First-principles data

Compound & Theory & Result \\
\hline
Σ7(123) Mo bicrystal interface & r2SCAN (on a learned potential's structure, mesh ang: 45) & GB energy 2.09 J/m^2 \\
second atomic configuration of a Σ = 13 (320) boundary in tungsten & r2SCAN & GB energy 2.806 J/m^2; excess volume V$_{ex}$ 0.308 Å \\
Cu Σ3(110) twist GB & r2SCAN & GB energy 0.822 J/m^2; excess volume V$_{ex}$ 0.125 Å; RA 0.117 fΩ m² \\
Ru (10$\bar{1}$3) grain boundary & r2SCAN & GB energy 0.793 J/m^2; excess volume V$_{ex}$ 0.124 Å; RA 0.318 fΩ m² \\